Simulation summary

crystal & symmetry & functional & remark & longitudinal speed of sound in a polycrystal [km/s] & transverse speed of sound in a polycrystal [km/s] & elastic Debye temperature [K] \\
\hline
InGa$_{2}$B$_{2}$As$_{5}$ & Imm2 & PET-MAD-S 1.6 (machine-learned potential) & - & 5.297 & 3.146 & 384.8 \\
RuFeO$_{3}$ & Amm2 & PBEsol & not the ground state & 5.683 & 2.595 & 386.0 \\
FeNbF$_{6}$ & Fm$\bar{3}$m & PET-OMat-S (machine-learned potential) & - & 5.670 & 2.678 & 348.3 \\
La$_{2}$Pd$_{2}$Sn & Immm & PBEsol & - & 3.816 & 1.837 & 214.7 \\
SrLaCdIn & F$\bar{4}$3m & PET-MAD-S 1.6 (machine-learned potential) & - & 3.433 & 1.939 & 204.1 \\
WVO$_{4}$ & Imm2 & PBEsol & - & 5.585 & 2.284 & 298.2 \\
CaAu$_{4}$Sb & F$\bar{4}$3m & PET-OMat-S (machine-learned potential) & - & 3.121 & 1.326 & 160.8 \\
HfNbAl$_{4}$ & F$\bar{4}$3m & PET-MAD-S 1.6 (machine-learned potential) & - & 6.445 & 3.977 & 515.4 \\
Pd3Ga2B & Pmm2 & PBEsol & - & 4.911 & 2.231 & 313.3 \\
Ca2CoNi2 & C2/m & r2SCAN & not the ground state & 4.918 & 2.666 & 336.0 \\
Zr4Ti3NbGe4 & I-42m & PBEsol & - & 5.710 & 3.011 & 384.1 \\
MnFe2Si3 & Cmmm & PBEsol & - & 7.866 & 4.488 & 633.7 \\
TaIrSi & F$\bar{4}$3m & PET-OMAD-S (machine-learned potential) & - & 4.516 & 2.102 & 273.4 \\
Sr$_{3}$SiO$_{5}$ & P$\bar{4}$3m & MACE-MPA-0+D3(BJ) (machine-learned potential) & - & 5.643 & 3.071 & 405.2 \\
Ti2MoCu & Fm-3m & PET-OMat-S (machine-learned potential) & - & 5.563 & 2.789 & 376.9 \\
ordered Hf$_{0.75}$Zr$_{0.25}$RuSb & P$\bar{4}$3m & PBEsol & - & 4.649 & 2.235 & 273.8 \\
ordered Mo$_{0.5}$W$_{1.5}$IrNi & Fmm2 & PBEsol & - & 5.449 & 2.905 & 402.2 \\
Ti3MoWAl & I4/mmm & PBEsol & - & 5.450 & 2.694 & 359.8 \\
PtS$_{2}$ & Fd$\bar{3}$m & PET-OMAD-S (machine-learned potential) & - & 3.323 & 1.869 & 226.1 \\
Nb$_{3}$MoW$_{2}$Ru$_{3}$Ni$_{3}$ & P$\bar{1}$ & PBEsol & - & 5.760 & 2.891 & 399.8 \\
Y$_{6}$InAgZn$_{4}$ & I4/mmm & PBEsol & - & 4.226 & 2.291 & 268.8 \\
Sr$_{2}$Pd & Fm$\bar{3}$m & PBEsol & - & 3.107 & 1.552 & 161.3 \\
Ti$_{2}$PtPd$_{3}$ & Pmm2 & PBEsol & - & 4.892 & 2.223 & 303.8 \\
CsRbHgTe & F$\bar{4}$3m & SevenNet-0+D3(BJ) (machine-learned potential) & - & 1.978 & 0.977 & 95.45 \\